First-principles data

* ordered Zr0.5Ti0.5Si [Pmn2_1, no. 31], V_Si⁰ defect (next to 2 Si, 3 Ti and 4 Zr), 32-atom supercell, referenced to the pure elements: PBE energy of formation 2.77 eV
* ordered Ge0.75Si0.25 [P-1, no. 2], V_Ge⁰ defect (site 6 of 6), supercell size: 32 atoms, chemical potential limit: Ge-rich: PBEsol (remark: doubtful: it includes the strain energy of another functional's geometry) energy of formation 2.70 eV
* Zr6CN5 [P2/m], neutral Zr vacancy (site 2 of 4), 24-atom cell, from the pure elements: PBE (remark: doubtful: it includes the strain energy of another functional's geometry) energy of formation 3.58 eV
* zinc-blende ZnS [F-43m], neutral S vacancy, 32-atom cell, Zn-rich: MACE-MPA-0 (machine-learned potential) energy of formation 2.22 eV
* HgGeSb2Te5 [P3m1], neutral O interstitial, 36-atom cell, from the pure elements: MACE-MPA-0 (machine-learned potential) (remark: doubtful: it includes the strain energy of another functional's geometry) energy of formation -0.70 eV
* GaAl4Sb5 [Cm], neutral Al vacancy (site 1 of 4), 30-atom cell, from the pure elements: PBE (remark: doubtful) energy of formation 2.43 eV
* WMo3S6Se2 [P3m1, no. 156], W_Mo⁰ defect (site 2 of 3), 36-atom supercell, referenced to the pure elements: PBE (remark: doubtful: it includes the strain energy of another functional's geometry) energy of formation 0.09 eV
* ordered In1.5Al0.5O3 [R3, no. 146], In_Al⁰ defect, 40-atom supercell, referenced to the pure elements: PBE (remark: doubtful) energy of formation 3.70 eV
* CdB4Sn [Pmmm], neutral N interstitial, 24-atom cell, from the pure elements: r²SCAN+D3(BJ) (remark: doubtful: it includes the strain energy of another functional's geometry) energy of formation 5.44 eV
* B2CSe [R3m, no. 160], V_Se⁰ defect, 28-atom supercell, referenced to the pure elements: PET-OMat-S (machine-learned potential) energy of formation 0.56 eV
* GaAlN2 [Cm], neutral N vacancy (site 3 of 6), 24-atom cell, from the pure elements: PBEsol energy of formation 5.25 eV
* rock-salt YN [Fm-3m], neutral N vacancy, 32-atom cell, Y-rich: LDA (remark: doubtful: it includes the strain energy of another functional's geometry) energy of formation -0.32 eV
* wurtzite AlN, Al_N⁰ defect, supercell size: 36 atoms, chemical potential limit: Al-rich: PBE energy of formation 8.59 eV
* TaW2N3 [R32, no. 155], V_Ta⁰ defect, 24-atom supercell, referenced to the pure elements: PBEsol energy of formation -0.02 eV
* ZrWN2 [P-6m2, no. 187], V_N⁰ defect (next to 3 W and 2 Zr), 32-atom supercell, referenced to the pure elements: r2SCAN (remark: doubtful: it includes the strain energy of another functional's geometry) energy of formation 1.42 eV
* Hf2Zr2C3N [R-3m, no. 166], V_Zr⁰ defect, 32-atom supercell, referenced to the pure elements: PET-OMAD-S (machine-learned potential) energy of formation 8.71 eV